DFT results

We ran r²SCAN on pyrochlore lutetium hafnate and found that its bulk modulus is 187 GPa.